DFT results

At the r²SCAN+rVV10 level, a Mg₂Ge(110)/MgSe₂(110) stack, lattice match 2 shows an ideal work of separation (W_sep) of 1.44 J m-2, a minimum distance across the interface d_min of 2.59 angstrom and an interface dipole (ID) of -0.427 eV.